Computed values

Compound  Space group  Case  Method  Result
C28H18Br4CuF2N2O2  C2  -  r2SCAN+rVV10  hole effective mass at 9° from the a axis 18 m_0
CaO2  Immm  -  HSE06 hybrid DFT  calculated Eg^dir 4.65 eV; calculated band gap including spin-orbit coupling 4.13 eV
Fr2AgBiI6  Fm-3m, #225  -  r2SCAN shifted to the HSE06 gap with spin–orbit coupling  long-wavelength index of refraction 2.57; ion-clamped dielectric constant 6.60; refractive index at 589 nm 4.23; E_onset (direct absorption, α = 1/μm) 1.87 eV; calculated offset of the absorption onset above the band gap 0.71 eV; E_onset (direct absorption, α = 10/μm) 2.03 eV
Li3MoO4  Pmmn, #59  -  r2SCAN+U  mean atomic volume 10.2 Å3/atom
orthorhombic Tl2Cd2(SO4)3  -  -  r2SCAN meta-GGA  conduction-band effective mass 3.40 m_0
C8H9ClN4O  P-1, #2  -  r2SCAN+rVV10  me* (12° from [111]) 1.5 m_0; electron effective mass at 14° from the normal to the ac plane 3.1 m_0; me* (24° from [10−1]) 6.2 m_0
Cs2AgCeBr6  Fm-3m, #225  -  r2SCAN+U  mean atomic volume 37.7 Å3/atom
La5Pd2Sn  I4/mcm, #140  -  r2SCAN meta-GGA  Fermi-level DOS projected onto La 5d orbitals (per eV per La atom) 1.02; Fermi-level DOS projected onto La 4f orbitals (per eV per La atom) 0.11; Fermi-level DOS projected onto Pd 4d orbitals (per eV per Pd atom) 0.17; Fermi-level DOS projected onto Sn 5s orbitals (per eV per Sn atom) 0.030; Fermi-level DOS projected onto Sn 5p orbitals (per eV per Sn atom) 0.26
Zr2FeIr3  R-3m, #166  -  r2SCAN meta-GGA  Fermi-level DOS projected onto Zr 4d orbitals (per eV per Zr atom) 0.73; Fermi-level DOS projected onto Fe 3d orbitals (per eV per Fe atom) 0.58; Fermi-level DOS projected onto Ir 5d orbitals (per eV per Ir atom) 0.50
Mg2IrGa3  P63/mmc, #194  193Ir Mössbauer spectrum  r2SCAN meta-GGA  Ir Mössbauer isomer shift with respect to iridium metal -0.30 mm/s
Sr2NiIr2  Immm, #71  -  r2SCAN meta-GGA  shortest Ir–Ir bond length 2.47 Å; shortest Ni–Ir distance 2.58 Å; shortest Sr–Ni distance 3.11 Å
PdGaSn  F-43m, #216  -  r2SCAN meta-GGA  occupation n_5s per Sn atom 1.3; centre of gravity of the occupied Sn 5s states with respect to the Fermi energy -7.58 eV; occupation n_5p per Sn atom 2.4; centre of gravity of the occupied Sn 5p states with respect to the Fermi energy -3.55 eV
LiCeNi4  F-43m  -  r2SCAN meta-GGA  interband contribution to ε2 at 3 eV 16; interband contribution to ε2 at 5 eV 8.0
Hg3SnTe2F6  P-3m1, #164  -  r2SCAN+rVV10  occupation n_5s per Te atom 1.9; tellurium 5s band centre (filled states only, valence band top at zero) -10.15 eV; occupation n_5p per Te atom 4.3; tellurium 5p band centre (filled states only, valence band top at zero) -1.42 eV; occupation n_2p per F atom 5.7; fluorine 2p band centre (filled states only, valence band top at zero) -2.47 eV
ordered Na0.5Li1.5NpS3  C2/m, #12  -  r2SCAN meta-GGA  Np-projected spin moment magnitude from a calculation with spin-orbit coupling 2.68 Bohr magnetons
Gd3AuO6  P-1  -  r2SCAN meta-GGA  conduction-band effective mass 2.20 m_0